First-principles data

- In3P2As (space group Pmm2): GFN1-xTB (tight binding) (remark: without LO-TO splitting) highest Γ-point phonon frequency 345 cm^-1
- Sn5SiP6 (space group No. 8): r2SCAN+D3(BJ) calculated energy gap 0.00 eV
- Al3Ru4Mo (space group No. 123): SCAN N(E) within ~0.2 eV of EF 0.327 states/eV per atom
- AuAgCl6 (space group R-3), -1.5% biaxial strain in the (0001) plane, other dimensions held: r²SCAN strain-induced change in total energy 1.423 meV per atom, average of the two in-plane principal stresses (tension taken as positive) -0.661 GPa
- Pb5S4Se (space group C2/m), on the lattice of Ca5S4Se: mTASK calculated energy gap 0.85 eV
- NiPt2Fe (space group No. 123), -0.75% uniaxial deformation along [001]: HSEsol N(E) within ~0.2 eV of EF 0.287 states/eV per atom, DOS spin polarization near EF -43.90 %, maximum local spin moment 3.731 Bohr magnetons, strain-induced change in total energy 0.566 meV per atom, σ_uniaxial (tensile > 0) -1.605 GPa
- RuW4Ta (space group No. 164): BLYP calculated energy gap 0.00 eV
- TiSc2B6 (space group No. 191): LDA (VWN) N(E) within ~0.2 eV of EF 0.280 states/eV per atom
- Hg3ZnTe4 (space group Amm2): HSE06 calculated energy gap 0.37 eV
- ScCu2 (space group P6/mmm): r²SCAN formation enthalpy -0.20 eV per atom
- FePdOTe (space group No. 129), at p = 1.5 GPa: mBEEF (remark: doubtful: it relaxed to a cell whose proportions differ from the given one's by over 8%) N(E) within ~0.2 eV of EF 0.419 states/eV per atom, DOS spin polarization near EF -34.52 %, maximum local spin moment 3.822 Bohr magnetons
- ordered Cd0.5Zn0.5S0.5Se0.5 (space group No. 156), biaxially strained by -2.4% in the (0001) plane: HSE06 volume per atom 23.6 Å3/atom
- SnZn2Cs2Te4 (space group No. 12): PBEsol lowest optical-branch frequency at the BZ center (negative for an imaginary mode) 39.26 cm^-1
- boron monosulfide (space group No. 225): RPA@r2SCAN formation enthalpy 0.72 eV per atom
- PtRh2Zr2Y (space group No. 139): HSE06 (remark: doubtful: the cell and its end members may not have kept one structure) ΔE_mix vs. P4/mmm YZr2Rh3 and P4/mmm YZr2Pt3 -3.105 meV per atom
- BeCN2 (space group No. 119), biaxially strained by +1.5% in the (001) plane: PBEsol on HSE06 bands + spin-orbit coupling isotropic average of the electron mobility at T = 300 K 110.6 cm²/Vs, average electron mobility in the strained plane at 300 K 47.37 cm²/Vs, mobility of electrons along the normal to the strained plane at T = 300 K 237.1 cm²/Vs, hole mobility at 300 K averaged over x, y and z 111.7 cm²/Vs, ⟨μh⟩ in the strained plane (300 K) 57.01 cm²/Vs, p-type carrier mobility at 300 K, perpendicular to the plane of applied strain 221.0 cm²/Vs